r2SCAN on r2SCAN+rVV10 geometries run on unsupported (101) nanosheet comprising 8 cationic layers of orthorhombic Pca21-Hf₀.₅Zr₀.₅O₂, spontaneous polarization along c, Hf/Zr/Hf/Zr plane sequence, top and bottom surfaces each with 3 NH₃ added per 37 Å² (remark: not checked against measurements; includes the effect of the field from its faces' net charge; the bare film is only metastable; it may have no barrier to the lower form; only metastable) finished: adsorption energy per NH₃ relative to the bare film (negative if favorable) = -1.026 eV
one-shot HSE06 on r2SCAN+rVV10 orbitals and geometries run on unsupported (010) nanosheet comprising 6 cationic layers of orthorhombic Pca21-ZrO₂, top and bottom surfaces each with 3 adsorbed H₂O per 27 Å² cell, polar direction c (remark: the same calculation in r2SCAN+rVV10 missed its lab check; the bare film is only metastable) finished: adsorption energy per H₂O relative to the bare film (negative if favorable) = -1.155 eV